DFT results

Li2Cu3 (P-1) / DFT-PBEsol / formation energy -0.02 eV per atom
pyrophanite (MnTiO3) (R-3) / r2SCAN+U / formation energy -2.84 eV per atom [experimental value: formation enthalpy = -1360.1 kJ/mol, or -2.8193 eV/atom (pyrophanite, 298.15 K)]